DFT results

Crystal; Space group; Case; Theory; Remark; Result; measured
O3-sodium cobalt oxide(11-20) slab; -; thickness t = 5.8 Å; DFT-PBE; -; electron affinity 3.14 eV; -
RuIn17P12As6; No. 8; -; DFT-PBEsol; doubtful; largest spin moment on one atom 0.066 μB; -
hexagonal diplatinum silicide(10-10) slab; -; thickness t = 22.5 Å; DFT-PBEsol; -; work function 5.22 eV; Pt2Si (I4/mmm): work function = 5.6 eV (approximate mid-value of reported values)
molybdenum mononitride; No. 194; -; WC; -; density of states within about 0.4 eV of the Fermi level 0.418 states/eV per atom; -
Al2Ga3InP6; No. 146; -; DFT-HSE06; -; "calculated widest gap near the Fermi level 2.250 eV; calculated gap between filled and empty levels 2.250 eV"; -
Sn2GeSiO8; No. 82; neutral antisite Si on the Sn sublattice (Si_{Sn}) (8-fold site), 24-site supercell, all Δμ = 0 relative to the elemental phases; BLYP; doubtful: it includes the strain energy of another functional's geometry; defect formation energy -1.01 eV; -
SnPb2Se2Te(100) slab; No. 44; thickness t = 6.5 Å; DFT-HSE06; doubtful: the step to a band edge, which was taken from another method's bands, may not hold here; electron affinity 4.19 eV; -
carborundum; No. 156; neutral Si vacancy (V_{Si}) (site 1 of 3), C-rich case, periodic cell with 24 atoms; DFT-r2SCAN; -; defect formation energy 4.41 eV; -